Simulation summary

According to HSE06, an aluminum–oxygen divacancy in theta-aluminum(III) oxide (charge -2, spin 1/2, on the Al site with 4 O at a mean 1.77 Å and the O site with 3 Al at a mean 1.83 Å, about Cs symmetry, nucleus: Al with 6 O at 1.84 to 1.96 Å, part of the defect, 4.75 Å from the atom with the most spin) (remark: the isotropic part lacks core polarization) has a principal ²⁷Al hyperfine value (smallest in size) of 0.16 MHz, a principal ²⁷Al hyperfine value (middle in size) of -0.68 MHz and a principal ²⁷Al hyperfine value (largest in size) of -0.70 MHz.

At the HSE06 level, a substitutional P impurity at the Al site in AlN (aluminium nitride) (charge -1, spin 1/2, about Cs symmetry, nucleus: Al with 4 N at 1.88 to 1.90 Å, 5.03 Å from the atom with the most spin, mean of 2 alike) (remark: this charge is never the stable one; the isotropic part lacks core polarization) shows a principal ²⁷Al hyperfine value (smallest in size) of 8.97 MHz, a principal ²⁷Al hyperfine value (middle in size) of 9.01 MHz and a principal ²⁷Al hyperfine value (largest in size) of 11.0 MHz.